Calculated properties

* N2 Pb3 Sr7 (Pmna), temperature: 300: Boltzmann equation in PET-MAD, on a structure that the potential relaxed and DFT didn't (remark: without scattering by electrons; metallic, and in good metals electrons carry most of the heat; the lattice part leaves out scattering by electrons, so may be too high) lattice contribution to the thermal conductivity along b at 300 K (Boltzmann transport, ML interatomic potential) 0.90 W/m·K, κph ∥ c (300 K, BTE, ML potential) 1.09 W/m·K
* AgZn2InPo4 (I-42m), temperature: 300: Boltzmann equation in PET-MAD, on a structure that the potential relaxed and DFT didn't (remark: without scattering by electrons) lattice contribution to the thermal conductivity along b at 300 K (Boltzmann transport, ML interatomic potential) 4.24 W/m·K, κph ∥ c (300 K, BTE, ML potential) 3.97 W/m·K
* Mn1 O4 Sn1 Zn1 (P4₁22), temperature: 300: Boltzmann equation in PET-OMat, on a structure that the potential relaxed and DFT didn't (remark: without scattering by spins) lattice contribution to the thermal conductivity along b at 300 K (Boltzmann transport, ML interatomic potential) 3.95 W/m·K, κph ∥ c (300 K, BTE, ML potential) 4.97 W/m·K
* Sn3Te4 (R-3m), temperature: 300: Boltzmann equation in PET-MAD, on a structure that the potential relaxed and DFT didn't (remark: without scattering by electrons; metallic, and in good metals electrons carry most of the heat; the lattice part leaves out scattering by electrons, so may be too high) lattice contribution to the thermal conductivity along b at 300 K (Boltzmann transport, ML interatomic potential) 2.41 W/m·K, κph ∥ c (300 K, BTE, ML potential) 0.39 W/m·K